DFT results

r²SCAN + defect scattering theory run on Al3Zr (space group No. 139), off-center C on the Al site, Al on 4e sites, Al3Zr prototype (D0_23) (remark: not checked against measurements) finished: residual resistivity in the dilute limit (averaged over directions) = 19.5 μΩ cm per at.%, residual resistivity in the dilute limit (along a) = 14.3 μΩ cm per at.%, residual resistivity in the dilute limit (along c) = 29.7 μΩ cm per at.%
ωB97M-V//r²SCAN+rVV10 run on hydroxylated monoclinic ZrO2(-111) with 4.5 bridging OH nm⁻², reaction [C5H7O2]* + Ru(tmm)(CO)3 → [C5H7O2]Ru(tmm)(CO)2* + CO (Ru(tmm)(CO)3 = tricarbonyl(trimethylenemethane)ruthenium) at a full inhibitor layer of acetylacetone (enol) (bound by Hacac + OH* → C5H7O2* + H2O; 3.0 per nm²), less one molecule per cell,, 1.33 nm² of surface per supercell (remark: not checked against measurements; from a constrained structure, not a true saddle; the reference layer relaxed to a lower form) finished: transition-state energy (relative to the separated reactants) = 1.65 eV, activation barrier (from the adsorbed state) = 2.33 eV
TASK run on germanium vacancy (V_Ge) near the interface of SiO2 with (001)-oriented Si0.75Ge0.25 biaxially strained to match silicon, 2.1 Å deep in Si0.75Ge0.25 from interface 1, site coordinated by 1 Ge and 3 Si (remark: one site in one model; the defect moves or rebonds away from this site; includes a wider rearrangement of the stack; the same calculation in HSE06 missed its lab check) finished: transition level above valence band of Si0.75Ge0.25 (0/-2) = 0.42 eV
binary-encounter-Bethe (BEB) theory on Hartree-Fock orbitals with an ωB97M-V threshold run on gaseous MoF5(NCO), name: pentafluoro(isocyanato)molybdenum (remark: not checked against measurements; Hartree-Fock's electronic state may differ from DFT's) finished: peak total electron-impact ionization cross section = 11.4 Å², electron energy at the peak of the ionization cross section = 118 eV
r²SCAN on HSE06 geometries run on β-Si3N4, Ti at an interstitial site, charge +1, spin 3/2, about S6 symmetry, nucleus: Ti with 6 N at 2.43 Å, part of the defect and with the most spin (remark: transition-metal guests' couplings missed their lab check; much of the isotropic part may be the PAW potential's error; the orbital term is left out, and may be large; in a test radical the isotropic part was over 25% off the all-electron value) finished: isotropic ⁴⁷Ti hyperfine coupling a = -17.5 MHz
LAK on r²SCAN geometries run on amorphous multicomponent oxide with In, Ga and Zn cations in a mole ratio of 4:1:1, O atom (bonded to 4 In; 1.79 Å from the defect) at an O vacancy (charge +2; the missing O was bonded to 2 In and 2 Zn; nearest metals In at 2.0 Å, Zn at 2.4 Å, In at 2.7 Å, Zn at 2.8 Å and In at 3.4 Å) (remark: such values missed their lab check; a learned potential made the glass; includes a lasting rearrangement of the glass) finished: quadrupole coupling C_Q of ¹⁷O = 3.56 MHz
r²SCAN+rVV10 run on SiHMe3 adsorbed on bare Ti(0001), coverage 0.84 per nm², reacted: split into SiC3H9 (on Ti) and H (on Ti), 1 Si-H bond opened (remark: this method missed its lab check; the slab's magnetism is unchecked; the slab's magnetism is probably much exaggerated; other products may be lower) finished: reactive adsorption energy from the gas (negative if exothermic) = -2.29 eV
r²SCAN ΔSCF on r²SCAN+rVV10 geometries run on amorphous HfO2 with 6.7 OH groups/nm², O atom (in C5H9O2; bonded to C, and to Hf of the surface; one of 2 alike) of reacted tBuCOOH (split into C5H9O2 (on Hf) and H (on O)), θ = 0.84 nm⁻² (remark: its lab check passed, but had no case like this; one small patch, and a learned potential made the glass; other products may be lower) finished: core-level O 1s binding energy (from the vacuum level of the adsorbate-free surface, calibrated to one measured line) = 536.22 eV, core-level O 1s binding-energy shift (relative to the substrate's own line) = 1.87 eV, initial-state part of the O 1s shift (relative to the substrate's own line) = 0.91 eV, final-state (screening) part of the O 1s shift (relative to the substrate's own line) = 0.96 eV
LAK on r²SCAN geometries run on amorphous In-Zn oxide (In:Zn = 1:2), O atom (neighbours Zn at 1.90 Å (which has 4 O), In at 2.06 Å (5 O), In at 2.10 Å (5 O); H at 2.24 Å; 2.24 Å from the defect) at interstitial H (charge 0; as H on metal; nearest metals Zn at 2.2 Å, In at 2.5 Å, In at 2.6 Å, In at 2.9 Å and Zn at 3.0 Å) (remark: a learned potential made the glass; the structure isn't a minimum in HSE06; this form is never the stable one in HSE06) finished: net s spin on the atom (in its PAW sphere) = 0.007 electrons, net p spin on the atom (in its PAW sphere) = 0.080 electrons
r²SCAN+rVV10 with HSE06 band edges + a hydrogenic model with r²SCAN's band mass run on alpha-GeTe, Er incorporated on the Ge sublattice, growth conditions Δμ_Er = 0 eV and Δμ_Ge = 0 eV, measured from the elemental solids or gases (remark: the guest's 4f shell is frozen; not checked against measurements) finished: formation energy with Fermi level at valence band top (charge 0) = -2.54 eV
optB86b-vdW run on AbA BcB CaC AbA BcB CaC AbA BcB-stacked 8-layer MoSe2, anion positions in capital letters, lowest atomic plane first (remark: not checked against measurements) finished: valence band maximum relative to the vacuum above = -5.267 eV, conduction band minimum relative to the vacuum above = -4.533 eV
PBEsol ΔSCF on r²SCAN+rVV10 geometries run on pristine p(2×2)-reconstructed Si(100) with buckled dimers, surface Si atom (bonded to 3 Si, and to Br and Ti of the adsorbate; 0.6 Å below the adsorbate-free surface's top heavy atom; one of 2 alike) beside reacted TiBr4 (split into Br3Ti (on Si) and Br (on Si)), θ = 0.85 nm⁻² (remark: its lab check passed, but had no case like this; other products may be lower) finished: core-level Si 2p3/2 binding energy (from the vacuum level of the adsorbate-free surface, calibrated to one measured line) = 105.05 eV, core-level Si 2p3/2 binding-energy shift (relative to the substrate's own line) = 0.71 eV
transition-state theory on optB88-vdW//r²SCAN+rVV10 run on amorphous SiO2 with 4.1 OH/nm², reaction Mo(CO)6 → Mo(CO)5* + CO at a full inhibitor layer of pivalic acid (bound by tBuCOOH + OH* → C5H9O2* + H2O; 2.8 per nm²), less one molecule per cell,, 1.45 nm² periodic slab, gas held at 10 Pa (remark: not checked against measurements; one patch of a glass that a learned potential made; the slab has a lower form; with estimated vibrations) finished: log10 of the net rate per site in s⁻¹, ignoring competing reactions (150 °C) = -6.0, log10 of the net rate per site in s⁻¹, ignoring competing reactions (250 °C) = -4.8, log10 of the net rate per site in s⁻¹, ignoring competing reactions (350 °C) = -4.0
CCSD(T)//ωB97X-D3(BJ) run on unimolecular gas-phase decomposition of V(NH2) to V + NH2 (remark: not checked against measurements; a ground state's spin is unsure) finished: bond dissociation energy at 0 K = 3.36 eV
HSE06 at r²SCAN's lattice run on α-Al2O3 (space group No. 167), defect pair of H at an interstitial site and a native O interstitial, charge +1, C1 symmetry, local vibrational mode: the 3rd highest of 4, a bend or wag of H across its bond to O finished: harmonic wavenumber (80-site cell, one k-point) = 1212 cm-1
dielectric-dependent range-separated hybrid r²SCAN run on S-substitutional Sn in freestanding ML 1T-HfS2 (remark: depends on the cell's size; a charge is only barely stable; such values missed their lab check) finished: transition level above valence band (+1/0) = 2.06 eV, transition level below conduction band (+1/0) = 0.99 eV, transition level relative to the vacuum level (+1/0) = -5.43 eV
HISS run on F_O defect in amorphous InGaZnO4, O site, defect-free cell: d(O–Ga) = 1.90 Å, d(O–Zn) = 2.13 Å, d(O–In) = 2.18, 2.25 Å (remark: a learned potential made the glass; not checked against measurements; one site in one model) finished: transition level below conduction band (+1/-1) = -0.32 eV
DFT (r2SCAN) run on Si2N2O (space group Cmc21), vacancy of O next to interstitial H, in its lowest form at each charge (remark: not checked against measurements) finished: lowest principal value of the elastic dipole (positive if it expands the crystal) (charge -1, Fermi level at the valence band top) = -10.5 eV, middle principal value of the elastic dipole (positive if it expands the crystal) (charge -1, Fermi level at the valence band top) = -1.1 eV, highest principal value of the elastic dipole (positive if it expands the crystal) (charge -1, Fermi level at the valence band top) = 2.1 eV
DD-RSH-CAM run on alpha-GeSe (space group Pnma), C on Se's site (remark: may be too deep; a charge may not be stable) finished: transition level above valence band (-1/-2) = 0.37 eV, transition level below conduction band (-1/-2) = 0.92 eV
DFT (LDA) run on wurtzite AlN with Mg on 25% of the cation sites and Ta on 12.5% of the cation sites, (0001) film at -2% biaxial strain, one quasi-random Al30Mg12Ta6N48 cell (remark: not checked against measurements) finished: longitudinal sound speed along c at open circuit = 8.15 km/s
optB88-vdW//rev-vdW-DF2 run on Co(CH2CHCH2)(CO)3 on Co/Si-terminated CoSi(100) (remark: the same calculation in rev-vdW-DF2 missed its lab check on binding energies; some starts fell apart, so it may be short-lived) finished: harmonic free energy of adsorption at 10 Pa (200 °C) = -0.42 eV, harmonic free energy of adsorption at 10 Pa (300 °C) = -0.10 eV, harmonic free energy of adsorption at 10 Pa (400 °C) = 0.21 eV
ωB97X-D3(BJ) run on gas-phase reaction GaF3 + N2H4 → Ga(NH2NH)F2 + HF finished: reaction entropy at 298 K and 1 bar = -4.9 J/(mol K), zero-point contribution to the reaction enthalpy = -7.5 kJ/mol
r²SCAN+rVV10 with PBEsol's Born charges and ε∞ run on TiO2 (rutile), (101) film at -2% biaxial strain, space group P21/c, the ideal rutile cell's axes, single domain at 0 K and fixed strain (remark: this method missed its lab check; functionals disagree over twofold along one direction; undoped rutile TiO2 comes out much too soft) finished: mean static permittivity = 202, static permittivity normal to the film = 296, static permittivity along a = 191, static permittivity along b = 161, static permittivity along c = 252
r²SCAN+rVV10 run on polar orthorhombic (Pca21) ZrO2 with Mg on 3.12% of the cation sites and compensating vacancies on 1.56% of the O sites, (001) film at +3% biaxial strain, one quasi-random Zr31MgO63 cell finished: mean Bader charge of Mg = 1.76 e, mean Bader charge of Zr = 2.69 e, mean Bader charge of O = -1.35 e